Simulation summary

| formula | space group | system | theory | average Mo 3d5/2 screening shift [eV] |
|---|---|---|---|---|
| Lu2MoFe3 | R-3m | element: Mo | r2SCAN meta-GGA | -0.17 |
| Ni3Mo8N12 | P-31m | element: Mo | r2SCAN meta-GGA | 0.08 |